Computed values

With r²SCAN, we obtain for NaBaHgBi in F-43m (+1.5% biaxial strain in the (111) plane) (remark: doubtful) a mean electron effective mass of 0.20 m_e.
Calculations on ordered SnPbS$_{0.5}$Se$_{1.5}$ in P3m1, No. 156 with GGA-PBEsol yield a mean electron effective mass of 0.19 m_e.
Calculations on Cd2TaN3 in C2/m (+1.6% uniaxial strain along [100]) with HSE (remark: doubtful) yield a mean electron effective mass of 0.76 m_e.
With r²SCAN, we obtain for Mg$_2$Ta$_2$O$_7$ (magnesium tantalum oxide) in C2/m, No. 12 a mean electron effective mass of 1.81 m_e.